Ge2 S5 Sb1 Sc1 (P3m1, no. 156) by rVV10 → volume per atom 22 Å^3/atom